Computed values

We ran r2SCAN meta-GGA on N on S's site next to Nb on W's site in 2H-WS2 (space group P63/mmc) (2H polytype, at the measured lattice, charge 0, atom: Nb with 1 N at 2.03 Å and 5 S at 2.45 to 2.48 Å, part of the defect) and found that its QTAIM atomic charge of Nb in the ground state is 1.74 e.
When niobium interstitial in amorphous TiB$_{2}$ (relaxed from the largest voids, site-averaged) is calculated with r2SCAN meta-GGA (remark: a learned potential made the glass), the q$_{Bader}$(Nb) at the energy minimum is 1.07 e, the QTAIM atomic volume of Nb at the equilibrium position is 14.0 Å3, the local magnetic moment of Nb in the relaxed position is 0 μB and the first-neighbour distance of the Nb atom at its local energy minimum is 2.29 Å.